- orthorhombic Ga₂ThBr₆ in Pnnm: r²SCAN+rVV10 m_h* along b 0.46 mₑ, m_h* (∥ c) 0.70 mₑ, a-axis hole mass m_h,a 1.3 mₑ
- tetragonal Mg₂Co₅ZnB₂ in P4/mbm: r2SCAN unscreened plasma frequency 2.25 eV, Fermi-surface rms average of v_F 2.29 ×10⁵ m/s, interconnect figure of merit ρλ 26.1 ×10⁻¹⁶ Ω m², minimum plasma frequency 1.98 eV, maximum plasma frequency 2.70 eV, ρ × λ (best axis) 18.7 ×10⁻¹⁶ Ω m²